According to PBE, NbCoPb (F-43m, no. 216) ((110) plane strained biaxially by +3%) has a lowest zone-center optical phonon frequency (negative if imaginary) of 148.7 cm^-1.
According to LDA, PtInAl (F-43m, no. 216) ((001) plane strained biaxially by +1.2%) has a lowest zone-center optical phonon frequency (negative if imaginary) of 162.4 cm^-1.
At the MACE-MPA-0 (machine-learned potential) level, In2GaSb2P (Imm2, no. 44) shows a lowest zone-center optical phonon frequency (negative if imaginary) of 44.44 cm^-1.
At the rev-vdW-DF2 level, WSeTe (R3m, no. 160) shows a lowest zone-center optical phonon frequency (negative if imaginary) of 136.4 cm^-1.